Computed values

* otherwise Cl-covered Si(001)-2×1, band of the Si-H stretch of SiH bonded to three Si (one mode per cell) at the reacting site after the step H2Se(g) → SeH* + H* (at the two atoms of one dimer (bare Si and bare Si)), 2.4 nm² cell: r2SCAN+rVV10 (remark: the product may have lower forms) ω_harm 2187 cm-1, 0→1 transition wavenumber (Morse oscillator estimate) 2108 cm-1, harmonic frequency with H replaced by D 1573 cm-1
* gaseous LaCl2⁻, singlet, anion of: lanthanum dichloride: ωB97X-D3(BJ) mode 1 harmonic frequency (3 modes sorted low to high) 43 cm-1, mode 2 harmonic frequency (3 modes sorted low to high) 287 cm-1, mode 3 harmonic frequency (3 modes sorted low to high) 299 cm-1
* gaseous SbO2Cl, name: chlorodioxoantimony: ωB97X-D3(BJ) mode 1 harmonic frequency (6 modes sorted low to high) 169 cm-1, mode 2 harmonic frequency (6 modes sorted low to high) 172 cm-1, mode 3 harmonic frequency (6 modes sorted low to high) 214 cm-1, mode 4 harmonic frequency (6 modes sorted low to high) 407 cm-1, mode 5 harmonic frequency (6 modes sorted low to high) 870 cm-1, mode 6 harmonic frequency (6 modes sorted low to high) 932 cm-1
* gaseous OBr2⁺, doublet, cation of: oxygen dibromide: ωB97X-D3(BJ) mode 1 harmonic frequency (3 modes sorted low to high) 204 cm-1, mode 2 harmonic frequency (3 modes sorted low to high) 602 cm-1, mode 3 harmonic frequency (3 modes sorted low to high) 607 cm-1
* α-cristobalite SiO₂(101) surface with 4.9 single silanol groups per nm², band of the bend of CH bonded to two C and Hf (mixed with the C-C stretch of CH bonded to two C and Hf; the highest in wavenumber of 6 such; 2 modes per cell) at the reacting site after the step O-H* + HfCp(NMe2)3 → O-Hf(C5H5)(NMe2)2* + HNMe2, 1.6 nm² per periodic cell: rev-vdW-DF2 (remark: such values missed their lab check in r2SCAN+rVV10; the product may have lower forms) intensity-weighted harmonic frequency ΣI_iω_i/ΣI_i 1427 cm-1
* hydroxylated monoclinic HfO₂(-111) with terminal and bridging OH densities of 2.3 and 2.3 nm⁻² respectively, band of the antisymmetric Hf-O stretch of OH bonded to two Hf (mixed with the skeletal bend at Hf bonded to seven O; one mode per cell) at the reacting site after the step O-H* + HfI4 → O-HfI3* + HI, 1.3 nm² per periodic cell: r2SCAN+rVV10 (remark: such values missed their lab check in r2SCAN+rVV10; the product may have lower forms; less sure, as it couples to atoms that were held) ω_harm 467 cm-1
* beta-Si₃N₄, complex formed by P substituting for Si and a vacancy on the Si sublattice, charge -3, Cs symmetry, local vibrational mode: the 3rd highest of 3 found about its light atoms, mostly of atoms other than the defect's P, in a phonon gap: DFT-r2SCAN (remark: its lab check passed, but had no case like this; further local modes may be missing; may lie within the host's longitudinal optical band) harmonic vibrational wavenumber 778 cm-1, harmonic vibrational frequency with one ¹⁴N atom 1.72 Å from the defect's P replaced by ¹⁵N 765 cm-1
* 4H-SiC, complex formed by Sc substituting for Si and the H interstitial, 4H polytype, charge 0, Cs symmetry, local vibrational mode: the highest of 4, mainly a stretch of C-H: PBEsol at r2SCAN's lattice harmonic vibrational wavenumber 2950 cm-1
* B4 ZnO, complex formed by S substituting for O and the H interstitial, charge +1, Cs symmetry, local vibrational mode: the 4th highest of 4 found about its light atoms, mostly of atoms other than the defect's H, in a phonon gap: DFT-r2SCAN (remark: its lab check passed, but had no case like this; further local modes may be missing) harmonic vibrational wavenumber 327 cm-1, harmonic wavenumber with deuterium substituted for the hydrogen atom of the defect 323 cm-1, harmonic vibrational frequency with ¹⁸O substituted for ¹⁶O at an O site 0.98 Å from the defect H atom 316 cm-1
* hydroxylated α-Al2O3(0001), with 15.3 bridging OH per nm², gain peak (mostly the antisymmetric deformation of CH3 bonded to O) in the infrared difference spectrum (after less before, reacting groups only, field normal to the surface, 20 cm-1 line width) of the step O-H* + Hf(OMe)4 → O-Hf(OMe)3* + MeOH, 1.4 nm² cell: r2SCAN+rVV10 (remark: such values missed their lab check in r2SCAN+rVV10; the product may have lower forms) ω_harm 1485 cm-1
* clean Si0.25Ge0.75(001)-2×1, band of the symmetric Si-Cl stretch of Cl bonded to Si (mixed with the Si-Si stretch of SiH bonded to two Cl and Si; one mode per cell) at the reacting site after the step SiH2Cl2(g) → SiHCl2* + H* (at the two atoms of one dimer (bare Si and bare Si)), 2.5 nm² per periodic cell: rev-vdW-DF2 (remark: the product may have lower forms) ω_harm 511 cm-1
* gaseous NF2, name: nitrogen difluoride: ωB97X-D3(BJ) mode 1 harmonic frequency (3 modes sorted low to high) 598 cm-1, mode 2 harmonic frequency (3 modes sorted low to high) 1005 cm-1, mode 3 harmonic frequency (3 modes sorted low to high) 1149 cm-1
* wurtzite GaN (P6₃mc, #186), complex formed by S substituting for N and a N self-interstitial, charge 0, Cs symmetry, local vibrational mode: the 2nd highest of 4: RPBE at r2SCAN's lattice harmonic vibrational wavenumber 798 cm-1
* (110)-oriented germanium with hydrogen surface termination outside the reaction site, band of the rock of GeH3 bonded to Ge (2 modes per cell) at the reacting site after the step GeH4(g) → GeH3* + H* (at two bonded surface atoms (bare Ge and bare Ge)), 1.4 nm² per periodic cell: r2SCAN+rVV10 (remark: the product may have lower forms) intensity-weighted harmonic frequency ΣI_iω_i/ΣI_i 455 cm-1, harmonic frequency with H replaced by D 334 cm-1
* β-Ga₂O₃, complex formed by Li substituting for Ga and the H interstitial, charge +1, at a 4-fold site of Ga, Cs symmetry, local vibrational mode: the highest of 2 found about its light atoms, mainly a stretch of O-H: DFT-r2SCAN (remark: further local modes may be missing) harmonic vibrational wavenumber 3656 cm-1, harmonic wavenumber with deuterium substituted for the hydrogen atom of the defect 2660 cm-1, harmonic vibrational frequency with ¹⁸O substituted for ¹⁶O at an O site 0.97 Å from the defect H atom 3645 cm-1
* gaseous TiI2⁻, quartet, anion of: titanium diiodide: ωB97X-D3(BJ) (remark: a ground state's spin is unsure) mode 1 harmonic frequency (4 modes sorted low to high) 34 cm-1, mode 2 harmonic frequency (4 modes sorted low to high) 39 cm-1, mode 3 harmonic frequency (4 modes sorted low to high) 119 cm-1, mode 4 harmonic frequency (4 modes sorted low to high) 279 cm-1
* AlN(10-10), with one NH2 on each top Al and one H on each top N, band of the symmetric N-C stretch of CH3 bonded to N (mixed with the rock of CH3 bonded to N; 3 modes per cell) at the reacting site after the step N-H* + Hf(NMe2)4 → N-Hf(NMe2)3* + HNMe2, 0.9 nm² cell: r2SCAN+rVV10 (remark: noisy force constants; the product may have lower forms) intensity-weighted harmonic frequency ΣI_iω_i/ΣI_i 968 cm-1, harmonic frequency with H replaced by D 833 cm-1
* ordered Hf₀.₅Zr₀.₅O₂ (Pc, #7), N interstitial, polar orthorhombic phase, Hf and Zr in alternate (001) planes, charge +3, C1 symmetry, local vibrational mode: the highest of 2: PBEsol at r2SCAN's lattice (remark: its lab check passed, but had no case like this) harmonic vibrational wavenumber 1004 cm-1
* monoclinic ZrO₂ (P2₁/c, #14), complex formed by Si substituting for Zr and Ti substituting for Zr, charge 0, C1 symmetry, local vibrational mode: the 2nd highest of 3, mainly a stretch of O-Si: DFT-r2SCAN (remark: its lab check passed, but had no case like this; the structure may be metastable in r2SCAN) harmonic vibrational wavenumber 879 cm-1, harmonic LVM frequency ω with ³⁰Si instead of ²⁸Si as the defect Si atom 874 cm-1, harmonic vibrational frequency with ¹⁸O substituted for ¹⁶O at an O site 1.66 Å from the defect Si atom 861 cm-1
* gaseous TaH2F, name: fluorodihydridotantalum: ωB97X-D3(BJ) mode 1 harmonic frequency (6 modes sorted low to high) 318 cm-1, mode 2 harmonic frequency (6 modes sorted low to high) 387 cm-1, mode 3 harmonic frequency (6 modes sorted low to high) 624 cm-1, mode 4 harmonic frequency (6 modes sorted low to high) 756 cm-1, mode 5 harmonic frequency (6 modes sorted low to high) 1818 cm-1, mode 6 harmonic frequency (6 modes sorted low to high) 1849 cm-1
* diamond (C), complex formed by a C self-interstitial and a C self-interstitial, charge +1, C2h symmetry, local vibrational mode: the highest of 5 found about its light atoms, shared by the defect's C and C: PBEsol at r2SCAN's lattice (remark: the defect has a further local mode, which wasn't calculated) harmonic vibrational wavenumber 1936 cm-1
* Si₀.₅Ge₀.₅(100)-(2×1):H (one H bonded to each dimer atom), band of the Ge-H stretch of GeH bonded to Ge and two Si (2 modes per cell), 1.2 nm² per periodic cell: r2SCAN+rVV10 (remark: one random arrangement of the alloy) intensity-weighted harmonic frequency ΣI_iω_i/ΣI_i 2063 cm-1, 0→1 transition wavenumber (Morse oscillator estimate) 1981 cm-1, harmonic frequency with H replaced by D 1468 cm-1
* gaseous RhFCl2⁺, quartet, cation of: dichlorofluororhodium: ωB97X-D3(BJ) (remark: a ground state's spin is unsure) mode 1 harmonic frequency (6 modes sorted low to high) 127 cm-1, mode 2 harmonic frequency (6 modes sorted low to high) 128 cm-1, mode 3 harmonic frequency (6 modes sorted low to high) 162 cm-1, mode 4 harmonic frequency (6 modes sorted low to high) 464 cm-1, mode 5 harmonic frequency (6 modes sorted low to high) 477 cm-1, mode 6 harmonic frequency (6 modes sorted low to high) 727 cm-1